Calculated properties

ScLiCl3 (space group C2/c, #15) by r²SCAN => volume 21.1 Å³/atom
RbMnF5 (space group P4/mmm) by r²SCAN+U => volume 16.7 Å³/atom